Within LAK, the (110) face of zinc-blende Si0.5Sn0.5 (H-terminated 8.5 Å slab) (remark: doubtful: it includes the strain energy of another functional's geometry) is found to have a surface energy γ relative to the bulk crystal and gas-phase H2 of 0.219 J/m^2.

Within PBE, the (10-10) face of hexagonal ordered Si0.5Ge0.5 in P6_3mc, no. 186 (H-terminated 6.8 Å slab) (remark: doubtful: it includes the strain energy of another functional's geometry) is found to have a surface energy γ relative to the bulk crystal and gas-phase H2 of 0.210 J/m^2.

Within PET-MAD-S 1.6 (machine-learned potential), the (10-10) surface of SnGe in P-3m1 (3.7 Å film, hydrogen-capped) is found to have a surface energy γ relative to the bulk crystal and gas-phase H2 of 0.365 J/m^2.

The (100) face of monoclinic ordered Ge0.75Si0.25 in C2/m, no. 12 (H-terminated 19.5 Å slab) was studied in MACE-MPA-0 (machine-learned potential), where its surface energy γ relative to the bulk crystal and gas-phase H2 equals 0.251 J/m^2.

Within PET-MAD-S 1.6 (machine-learned potential), the (110) face of alpha-Ge (H-terminated 14.3 Å slab) is found to have a surface energy γ relative to the bulk crystal and gas-phase H2 of 0.445 J/m^2.

The (0001) face of hexagonal diamond Sn in P6_3/mmc, no. 194 (H-terminated 7.6 Å slab) was studied in PET-OMAD-S (machine-learned potential), where its surface energy γ relative to the bulk crystal and gas-phase H2 equals 0.409 J/m^2.

Within PBEsol, the (0001) face of hexagonal diamond Si in P6_3/mmc, no. 194 (H-terminated 9.5 Å slab) (remark: doubtful: it includes the strain energy of another functional's geometry) is found to have a surface energy γ relative to the bulk crystal and gas-phase H2 of 0.121 J/m^2.

Within PBEsol, the (100) face of orthorhombic ordered Sn0.25Si0.25Ge0.5 in Pmn2_1, no. 31 (H-terminated 10.3 Å slab) is found to have a surface energy γ relative to the bulk crystal and gas-phase H2 of 0.287 J/m^2.

The (10-11) face of lonsdaleite (C) in P6_3/mmc, no. 194 (H-terminated 8.7 Å slab) was studied in PBEsol+D3 (remark: doubtful: it includes the strain energy of another functional's geometry), where its surface energy γ relative to the bulk crystal and gas-phase H2 equals -0.876 J/m^2.

Within LDA, the (110) face of β-SiC (H-terminated 4.7 Å slab) (remark: doubtful: it includes the strain energy of another functional's geometry) is found to have a surface energy γ relative to the bulk crystal and gas-phase H2 of -0.190 J/m^2.

The (100) face of tetragonal SnSi2Ge3 in I-4m2, no. 119 (H-terminated 6.1 Å slab) was studied in LDA (remark: doubtful: it includes the strain energy of another functional's geometry), where its surface energy γ relative to the bulk crystal and gas-phase H2 equals 0.112 J/m^2.

Within PBE, the (100) face of tetragonal Si5C in I-4m2, no. 119 (H-terminated 5.4 Å slab) (remark: doubtful: it includes the strain energy of another functional's geometry) is found to have a surface energy γ relative to the bulk crystal and gas-phase H2 of -0.342 J/m^2.

Within PBE+D3(BJ), the (010) surface of SnGe5 in Imm2 (6.2 Å film, hydrogen-capped) (remark: doubtful: it includes the strain energy of another functional's geometry) is found to have a surface energy γ relative to the bulk crystal and gas-phase H2 of 0.502 J/m^2.

The (110) face of zinc-blende SnC (H-terminated 8.9 Å slab) was studied in r²SCAN (remark: doubtful: it includes the strain energy of another functional's geometry), where its surface energy γ relative to the bulk crystal and gas-phase H2 equals -0.167 J/m^2.

The (11-20) face of trigonal ordered Si0.5Ge0.25Sn0.25 in P3m1, no. 156 (H-terminated 8.2 Å slab) was studied in r²SCAN (remark: doubtful: it includes the strain energy of another functional's geometry), where its surface energy γ relative to the bulk crystal and gas-phase H2 equals 0.192 J/m^2.

The (11-20) surface of SnSi5 in P3m1 (5.9 Å film, hydrogen-capped) was studied in SCAN (remark: doubtful: it includes the strain energy of another functional's geometry), where its surface energy γ relative to the bulk crystal and gas-phase H2 equals 0.087 J/m^2.

Within r²SCAN, the (100) face of orthorhombic Si3GeSn2 in Imm2, no. 44 (H-terminated 6.1 Å slab) is found to have a surface energy γ relative to the bulk crystal and gas-phase H2 of 0.185 J/m^2.

Within r²SCAN, the (001) face of monoclinic ordered Ge0.25Si0.75 in C2/m, no. 12 (H-terminated 20.0 Å slab) (remark: doubtful: it includes the strain energy of another functional's geometry) is found to have a surface energy γ relative to the bulk crystal and gas-phase H2 of 0.514 J/m^2.

The (110) face of monoclinic ordered Ge0.875Si0.125 in C2/m, no. 12 (H-terminated 13.0 Å slab) was studied in PBE+D3 (remark: doubtful: it includes the strain energy of another functional's geometry), where its surface energy γ relative to the bulk crystal and gas-phase H2 equals 0.419 J/m^2.

Within r²SCAN, the (010) surface of Ge5Si in Imm2 (12.1 Å film, hydrogen-capped) is found to have a surface energy γ relative to the bulk crystal and gas-phase H2 of 0.344 J/m^2.

The (010) face of orthorhombic ordered Ge0.125Si0.875 in Cmm2, no. 35 (H-terminated 19.0 Å slab) was studied in PET-OMat-S (machine-learned potential), where its surface energy γ relative to the bulk crystal and gas-phase H2 equals 0.351 J/m^2.

Within WC, the (11-20) surface of GeSi5 in P3m1 (7.8 Å film, hydrogen-capped) (remark: doubtful: it includes the strain energy of another functional's geometry) is found to have a surface energy γ relative to the bulk crystal and gas-phase H2 of 0.180 J/m^2.

The (100) face of monoclinic SnGeSi in C2/m, no. 12 (H-terminated 18.7 Å slab) was studied in PBEsol, where its surface energy γ relative to the bulk crystal and gas-phase H2 equals 0.452 J/m^2.

The (110) face of monoclinic ordered Sn0.25Si0.75 in C2/m, no. 12 (H-terminated 3.9 Å slab) was studied in r²SCAN, where its surface energy γ relative to the bulk crystal and gas-phase H2 equals 0.281 J/m^2.

Within PBEsol, the (11-20) face of trigonal GeSi2 in P3m1, no. 156 (H-terminated 5.9 Å slab) (remark: doubtful: it includes the strain energy of another functional's geometry) is found to have a surface energy γ relative to the bulk crystal and gas-phase H2 of 0.132 J/m^2.